Within r2SCAN, NbCo2Ga in I4/mmm is found to have a unit cell dimension a of 4.189 Å, a unit-cell parameter c of 5.922 Å, a mass density of 8.963 g/cm³, a mean NN distance of 2.565 Å and a mean Nb–neighbor distance (8 nearest neighbors) of 2.565 Å.
FeCo5 in P-62m was studied in MEAM (force field) (remark: without LO-TO splitting), where its ω_max(Γ) equals 288 1/cm.